1. zinc-blende GaAs (F-43m, cubic), copper substituting for gallium adjacent to sulfur substituting for arsenic, most favourable atomic arrangement for each defect charge: HSE ΔE_f (q = -1, E_F = E_VBM) at a hydrostatic volume change ΔV/V_0 = -1.5% -68 meV, ΔE_f (q = -1, E_F = E_VBM) at a hydrostatic volume change ΔV/V_0 = +1.5% 62 meV, strain-induced change in formation energy of the defect in charge state -1 with the Fermi level at the valence band maximum, most favourable orientation, (001) biaxial strain of -2% -199 meV, strain-induced change in formation energy of the defect in charge state -1 with the Fermi level at the valence band maximum, most favourable orientation, (001) biaxial strain of +2% -55 meV, strain-induced shift in formation energy for the lowest-energy defect orientation, uniaxial stress along [110], -1% strain, q = -1, E_F = E_VBM -86 meV, strain-induced shift in formation energy for the lowest-energy defect orientation, uniaxial stress along [110], +1% strain, q = -1, E_F = E_VBM -12 meV
2. θ-Al₂O₃ (C2/m, monoclinic), hafnium substituting for aluminum adjacent to hydrogen at an interstitial site, most favourable atomic arrangement for each defect charge: HSE (remark: the pair may not be bound; not checked against measurements) ΔE_f (q = +2, E_F = E_VBM) at a hydrostatic volume change ΔV/V_0 = -1.5% 281 meV, ΔE_f (q = +2, E_F = E_VBM) at a hydrostatic volume change ΔV/V_0 = +1.5% -276 meV, ΔE_form (-2% biaxial strain, (001) plane, q = +2, E_F at VBM) 560 meV, ΔE_form (+2% biaxial strain, (001) plane, q = +2, E_F at VBM) -571 meV, formation energy change ΔE_form at the VBM for defect charge +2 (uniaxial stress ∥ [100], -1% strain) 71 meV, formation energy change ΔE_form at the VBM for defect charge +2 (uniaxial stress ∥ [100], +1% strain) -73 meV
3. 4H-SiC, fluorine substituting for carbon adjacent to gallium substituting for silicon, most favourable atomic arrangement for each defect charge: HSE (remark: not checked against measurements) ΔE_f (q = +2, E_F = E_VBM) at a hydrostatic volume change ΔV/V_0 = -1.5% 161 meV, ΔE_f (q = +2, E_F = E_VBM) at a hydrostatic volume change ΔV/V_0 = +1.5% -160 meV, ΔE_form (-2% biaxial strain, (001) plane, q = +2, E_F at VBM) 479 meV, ΔE_form (+2% biaxial strain, (001) plane, q = +2, E_F at VBM) -216 meV, strain-induced shift in formation energy for the lowest-energy defect orientation, uniaxial stress along [100], -1% strain, q = +2, E_F = E_VBM 195 meV, strain-induced shift in formation energy for the lowest-energy defect orientation, uniaxial stress along [100], +1% strain, q = +2, E_F = E_VBM -1 meV
4. wurtzite AlN, calcium substituting for aluminum adjacent to germanium substituting for aluminum, most favourable atomic arrangement for each defect charge: HSE (remark: not checked against measurements) ΔE_f (q = +1, E_F = E_VBM) at a hydrostatic volume change ΔV/V_0 = -1.5% 251 meV, ΔE_f (q = +1, E_F = E_VBM) at a hydrostatic volume change ΔV/V_0 = +1.5% -245 meV, ΔE_form (-2% biaxial strain, (001) plane, q = +1, E_F at VBM) 353 meV, ΔE_form (+2% biaxial strain, (001) plane, q = +1, E_F at VBM) -371 meV, strain-induced shift in formation energy for the lowest-energy defect orientation, uniaxial stress along [100], -1% strain, q = +1, E_F = E_VBM 51 meV, strain-induced shift in formation energy for the lowest-energy defect orientation, uniaxial stress along [100], +1% strain, q = +1, E_F = E_VBM -77 meV